Calculated properties

1. Pd6Ag7Hg (space group C2): DFT-PBEsol (remark: doubtful: the cell and its end members may not have kept one structure) energy of mixing from Pd3Ag4 and Pd3Hg4 in the Immm structure -6.330 meV/atom